DFT results

Formula & Case & Theory & Length of the new O-H bond in the product (shorter of two) [Å] & Length of the new O-H bond in the product (longer of two) [Å] \\
\hline
α-quartz SiO2(0001) with a geminal silanol density of 9.7 nm⁻² & etch step (*O)Si(OH)3 + H2O(g) → *OH + Si(OH)4(g) (H2O breaking the last Si-O back bond, with a neighbouring group of the surface as the proton's relay; once the site has reacted with 1 H2O), 1.44 nm² cell & r²SCAN+rVV10 & 0.96 & 0.98 \\